Simulation summary

1. CsBaI3 in Pnma: r2SCAN V/N 50.8 Å3/atom
2. NaSnN in P63mc, (11-20) surface, 10.0 Å film: PBEsol mean distance to the closest neighbouring atom 2.192 Å, extent of the slab's atomic coordinates along the surface normal 9.444 Å, minimum distance between any two atoms 2.008 Å